Formula, Space group, Case, Functional, Remark, Result, lab value
Al₅Ni₂RhCo₂, "Amm2, orthorhombic", -, TM, -, mean density of states in a window of roughly ±0.2 eV centred on E_F 0.523 states/eV per atom, -
HgTe, "P6₃/mmc, hexagonal", -, DFT (LDA), -, enthalpy of formation 0.01 eV atom⁻¹, "HgTe (cubic, F-43m): formation enthalpy = -32.2 kJ/mol, or -0.167 eV/atom (298 K)"
CS2, Cmce, at 2 GPa, HSE06+D3, -, calculated energy band gap 3.61 eV, -
Ga₂PbZnBa, "Imm2, orthorhombic", -, PBEsol+D3(BJ), -, mean density of states in a window of roughly ±0.2 eV centred on E_F 0.286 states/eV per atom, -
AlYGeO₅, "Pbam, orthorhombic", -, DFT-PBEsol, -, average volume per atom 10.6 Å3/atom, -
WIrCu4, F-43m, -, DFT-HSE06, -, average volume per atom 12.3 Å3/atom, -
SiN2, Pa-3, +1.2% uniaxial strain along [001], HSE12, -, calculated energy band gap 7.27 eV, -
NiCuTi₄, "P4/mmm, tetragonal", pressure: 8 GPa, DFT-r2SCAN, -, lattice parameter a 2.919 Å; c 9.928 Å; mass per unit volume 6.160 g cm⁻³; mean NN distance 2.599 Å; smallest first-neighbour distance of nickel 2.559 Å; distance from Ni to its farthest first-shell neighbor 2.559 Å, -
Mg3La2LuN3O3, C2/m, -, SevenNet-0 (machine-learned potential), -, average volume per atom 14.3 Å3/atom, -
Mg, "I4/mmm, tetragonal", -, DFT-PBEsol, -, mass per unit volume 1.796 g cm⁻³; mean NN distance 3.085 Å; lattice parameter a 3.663 Å; c 3.350 Å; mean Mg-site bond distance (CN = 8) 3.085 Å, Mg (P63/mmc): density = 1.738 g/cm³ (near STP)
CuIrMoW, "Pmm2, orthorhombic", pressure: 10 GPa, DFT-PBEsol, -, mean density of states in a window of roughly ±0.2 eV centred on E_F 0.648 states/eV per atom; ⟨v_F⟩ 4.212 10⁵ m/s, -
Co₃RuGeSi₃, "R3, rhombohedral", ε_biax = -2% in the (0001) plane, PET-OMat-S (machine-learned potential), -, strain energy 10.66 meV atom⁻¹; avg. in-plane stress (+ = tension) -7.352 GPa, -
PAs₃Te₆, "P2₁/m, monoclinic", -, DFT-HSE06, doubtful, calculated energy band gap 0.31 eV, -
Sn₂Pb₅Te₇, "Immm, orthorhombic", "Immm ordered phase, 48% dissimilar pairs", DFT-PBEsol, -, calculated minimum direct band gap 0.319 eV, -
Cu2SiS2Te, Imm2, on the lattice of Cu2GeS2Te, PBE0, -, calculated energy band gap 2.24 eV, -
C₄H₁₂Br₄FeP, "F4̄3m, cubic", -, rVV10, -, net magnetic moment μ 0.23 μB/atom, -
NaSbSeTe, "R3m, rhombohedral", -, PET-OMAD-S (machine-learned potential), -, average volume per atom 28.2 Å3/atom, -
AlFeRu₂, "Fm3̄m, cubic", ε_biax = +1.6% in the (110) plane, DFT-r2SCAN, not the ground state, net magnetic moment μ 0.81 μB/atom, -
PbGe₃C₂, "P3m1, trigonal", -, SCAN, doubtful: it includes the strain energy of another functional's geometry, enthalpy of formation 0.82 eV atom⁻¹, -
Hg₂BeSSe₂, "Imm2, orthorhombic", -, DFT-HSE06, -, enthalpy of formation -0.44 eV atom⁻¹, -
Hg₅Ta, "P4/mmm, tetragonal", -, DFT-PBEsol, -, mean density of states in a window of roughly ±0.2 eV centred on E_F 0.613 states/eV per atom, -
ordered LaSc₃Sb₀.₅As₃.₅, "Imm2, orthorhombic", -, SevenNet-l3i5 (machine-learned potential), without LO-TO splitting, top zone-centre optical mode 256 cm^-1, -
TiVSn2S8, P-3m1, -3.6% biaxial strain in the (0001) plane, PBEsol+SOC, -, net magnetic moment μ 0.08 μB/atom, -
SnNaBr₃, "P1, triclinic", "Cm ordered phase, 57% dissimilar pairs", B1WC, -, calculated energy band gap 2.64 eV, -
SmSF, "R3̄m, rhombohedral", -, DFT-PBEsol, -, mass per unit volume 5.625 g cm⁻³; mean NN distance 2.430 Å; lattice parameter a 4.474 Å; c 20.58 Å; mean S-site bond distance (CN = 4) 2.736 Å, "SmSF (tetragonal PbFCl type, P4/nmm): density = 6.49 g/cm³ (X-ray density)"
TiSSe, I212121, -, DFT-PBEsol, -, electron band mass 1.32 m₀, -
CO₂, "Pbcn, orthorhombic", ε_biax = -0.75% in the (100) plane, HSE06+D3, -, distance from C to its farthest first-shell neighbor 1.162 Å, -
AgPtF₆, "R3̄, rhombohedral", uniaxial [11̄00] strain of +3%, DFT (LDA), -, mean density of states in a window of roughly ±0.2 eV centred on E_F 0.950 states/eV per atom, -
ordered Hf₀.₅Ti₀.₅S₀.₅SeTe₀.₅, "Pm, monoclinic", applied [001]–[010] shear of +2.25%, r2SCAN+D3(BJ), -, τ_shear 0.903 GPa, -
BaK2GeSSe3, P1, -, LAK, doubtful, electron band mass 0.57 m₀, -
In₂NiCu₂Ag₃, "R3m, rhombohedral", pressure: 5 GPa, DFT-PBEsol, -, mean density of states in a window of roughly ±0.2 eV centred on E_F 0.296 states/eV per atom, -
β-acetonitrile (C₂H₃N), -, -, evGW0@r2SCAN, -, calculated energy band gap 11.35 eV, -